- amorphous SiO$_2$ with a surface OH density of 4.1 nm⁻², gain peak (mostly the antisymmetric deformation of CH3 bonded to C) in the infrared difference spectrum (after less before, reacting groups only, field normal to the surface, 20 cm-1 line width) of the step O-H* + Si(nPr)(OMe)3 → O-Si(nPr)(OMe)2* + MeOH, 1.5 nm² cell: r2SCAN+rVV10 (remark: such values missed their lab check in r2SCAN+rVV10; one small patch, and a learned potential made the glass; the product may have lower forms) harmonic wavenumber 1489 cm⁻¹